Computed values

otherwise clean Si0.75Ge0.25(001)(2×1) of an unrelaxed epilayer lattice-locked to silicon, −1.0% biaxial strain, reaction Cl* + H* → HCl(g) (recombinative desorption) at the two atoms of one dimer (Si-Cl and Si-H), slab model with a 2.36 nm² lateral cell
functional: HSE06-D3(BJ)//r²SCAN+rVV10
remark: not checked against measurements; one random arrangement of the alloy
ΔE_rxn (separated products): 2.78 eV

Si3Ge (P-4m2) with In on 6.25% of the Ge sites (7.5×10²⁰ cm⁻³), ordered alloy, periodic array of neutral dopants, at the undoped r2SCAN lattice, no spin-orbit coupling
functional: TASK on r²SCAN geometries
remark: not checked against measurements
shift of the valence band maximum on doping, referenced to the host atomic cores: 0.171 eV
spectral weight retained by the valence band edge: 91 %
In contribution to the valence band maximum: 5.7 %
CBM shift upon doping, with host-core alignment: 0.061 eV
fraction of spectral weight preserved at the conduction band edge: 97 %
In-projected weight of the conduction-band edge: 2.3 %

amorphous InGaZnO4 of low density (5.24 g/cm³), O atom (bonded to 1 In, 1 Ga and 1 Zn; 3.97 Å from the defect) at interstitial H (charge -1; as a hydroxyl; nearest metals Zn at 2.5 Å, In at 2.7 Å, Zn at 2.7 Å, Ga at 3.0 Å and Zn at 3.2 Å)
functional: HSE06 on r²SCAN geometries
remark: such values missed their lab check; a learned potential made the glass; metals trap two of the electrons, and in HSE06 such forms are almost never as stable as charge +1; includes a lasting rearrangement of the glass; the sign means little, as η is near 1
¹⁷O QCC (C_Q): 4.66 MHz

clean CoSi2(111) surface with Si–Co–Si trilayer termination, surface Co atom (bonded to 7 Si, and to Hf of the adsorbate; 0.6 Å below the adsorbate-free surface's top heavy atom; one of 3 alike) beside intact adsorbed Hf(NMe2)4, 0.91 nm⁻² coverage
functional: r²SCAN ΔSCF on r²SCAN+rVV10 geometries
remark: its lab check passed, but had no case like this
Co 2p3/2 core-level shift with respect to the substrate line: -0.17 eV
ΔBE_initial(Co 2p3/2) vs. substrate peak: -0.07 eV
Co 2p3/2 core-level shift from the substrate line (final-state part only): -0.10 eV

the reaction Al(CH3)2Cl2* → Al(CH3)2Cl* + Cl* on Al/Sc-terminated Al3Sc(111)
functional: harmonic transition-state theory on RPBE//rev-vdW-DF2
log10(kf/s⁻¹) at 200 °C: 10.5
log10(kf/s⁻¹) at 300 °C: 10.8
log10(kf/s⁻¹) at 400 °C: 11.1
log10 of the reverse rate constant in s⁻¹ at 300 °C, per site at unit coverages: 8.8

W(110) (clean surface), reaction MoF6 → MoF5* + F* at a full inhibitor layer of trimethoxy(propyl)silane (bound by Si(nPr)(OMe)3 → SiC5H13O2* + CH2O* + ½ H2; 2.0 per nm²), less one molecule per cell,, surface cell area 1.48 nm², p = 10 Pa
functional: transition-state theory on rev-vdW-DF2//r²SCAN+rVV10
remark: not checked against measurements; from a constrained structure, not a true saddle; other bonds change too; the reference layer relaxed to a lower form; with estimated vibrations
base-10 logarithm of the per-site net rate in s⁻¹ at 250 °C, assuming no competing reactions: 4.2
base-10 logarithm of the per-site net rate in s⁻¹ at 400 °C, assuming no competing reactions: 4.1
base-10 logarithm of the per-site net rate in s⁻¹ at 550 °C, assuming no competing reactions: 4.1

electron-impact ion-pair formation from gas-phase Mg(O2CH)2 yielding Mg(O2CH)⁺ and O2CH⁻
functional: ωB97M-V//ωB97X-D3(BJ)
remark: not checked against measurements
reaction threshold energy from thermochemistry at 0 K: 9.09 eV

OH-terminated a-MoO3 (4.1 OH/nm²) as a model for molybdenum native oxide, reaction O-H* + MoO2Cl2 → O-MoO2Cl* + HCl at a full inhibitor layer of aniline (bound by aniline + OH* → C6H6N* + H2O; 2.7 per nm²), less one molecule per cell,, surface cell area 1.46 nm², p = 10 Pa
functional: transition-state theory on optB88-vdW//r²SCAN+rVV10
remark: not checked against measurements; a structure isn't fully relaxed; from a constrained structure, not a true saddle; one patch of a glass that a learned potential made; with estimated vibrations
base-10 logarithm of the per-site net rate in s⁻¹ at 250 °C, assuming no competing reactions: 2.1
base-10 logarithm of the per-site net rate in s⁻¹ at 400 °C, assuming no competing reactions: 1.6
base-10 logarithm of the per-site net rate in s⁻¹ at 550 °C, assuming no competing reactions: 1.3

isolated neutral Tc–Ir diatomic system, lowest electronic state found, head-on collision, vs. center-of-mass energy
functional: scalar-relativistic MP2
remark: not checked against measurements; lacks spin-orbit coupling, which matters here; far from CCSD(T), as second order isn't enough
internuclear separation at closest approach for E = 10 eV: 1.533 angstrom

MoO2Cl2 adsorbed at the bare (001) face of monoclinic WO3, adsorbed without dissociation, 0.92/nm²
functional: r²SCAN+rVV10
remark: not checked against measurements
binding energy to the surface (negative if bound): -1.24 eV

the gas-phase dissociative ionization e⁻ + Ir(PF3)4 → Ir(PF3)3 + PF3⁺ + 2 e⁻
functional: B2GP-PLYP-D3(BJ)//ωB97X-D3(BJ)
remark: not checked against measurements
reaction threshold energy from thermochemistry at 0 K: 13.15 eV

Os2Al3 in #139, crystal structure from r2SCAN
functional: PBEsol + Boltzmann transport with a constant mean free path
remark: the same calculation in r2SCAN missed its lab check; so anisotropic that a polycrystal's value can lie far from the mean
apparent Hall density at T = 295 K based on the magnitude of the average RH: 2.00 ×10²² cm⁻³
μH(295 K) per nm of mean free path: 2.04 cm²/Vs

perovskite SrTiO3 with 1 Ba for Sr in 4 formula units, (001) film at -3% biaxial strain, space group Cmm2, pseudocubic axes a ≤ b, single domain at 0 K and fixed strain
functional: r²SCAN+rVV10 with PBEsol's Born charges and ε∞
remark: this method missed its lab check; for one orientation of the dopants; the cell is polar, so this may be a frozen ferroelectric's response; r2SCAN+rVV10 missed a lab check of how strain shifts anatase's soft mode; omits the quantum motion that keeps real SrTiO3 non-polar
out-of-plane induced polarization at 1 MV/cm (softer sense): 2.99 μC cm⁻²
capacitive energy density at 1 MV/cm (E ⊥ film plane, softer bias direction): 1.52 J/cm³

gas-phase reaction ScCp2(iBu) → ScCp2 + iBu
functional: a collision-limit estimate on r²SCAN-D4//PBE0-D3(BJ)
remark: not checked against measurements
common logarithm of an upper bound on the high-pressure-limit rate constant in s⁻¹ at 200 °C: -4.5
common logarithm of an upper bound on the high-pressure-limit rate constant in s⁻¹ at 300 °C: 0.0
common logarithm of an upper bound on the high-pressure-limit rate constant in s⁻¹ at 400 °C: 3.1

α-quartz SiO2(0001) with 9.7 geminal silanols per nm², C atom (in C11H25HfN3; bonded to H, 2 C and Hf; one of 5 alike) of reacted HfCp(NMe2)3 (turned into C11H25HfN3 (with H2 from the slab, on O)), coverage 0.70 per nm²
functional: HSE06 ΔSCF on r²SCAN+rVV10 geometries
remark: its lab check passed, but had no case like this; other products may be lower
C 1s core-level binding energy (CLBE, from the surface's pre-adsorption vacuum level, aligned to one measured peak): 291.09 eV

amorphous Ga2O3, Ga atom (neighbours O at 1.81, 1.83, 1.90 and 1.90 Å; nearest metal Ga at 3.02 Å; 4.14 Å from the defect) at interstitial H (charge 0; as H on metal; nearest metals Ga at 1.8 Å, Ga at 1.9 Å, Ga at 2.4 Å, Ga at 2.9 Å and Ga at 3.0 Å)
functional: r2SCAN
remark: a learned potential made the glass; the structure isn't a minimum in HSE06; this form is never the stable one in HSE06
s-orbital spin population in the atom's PAW sphere: 0.002 electrons
p spin population ρp inside the atom's PAW sphere: 0.003 electrons
atomic d spin population ρd within the PAW radius: 0.002 electrons